Computed values

[PBEsol] cubic calcium fluoride, +2% (001) biaxial strain: strain energy = 5.088 meV atom⁻¹, mean biaxial stress (tension positive) = 3.516 GPa
[PET-OMAD-S (machine-learned potential)] Ti3Nb2CN4 (No. 160), -1% uniaxial strain parallel to [0001]: strain energy = 0.927 meV atom⁻¹, axial stress under uniaxial loading (tensile positive) = -2.897 GPa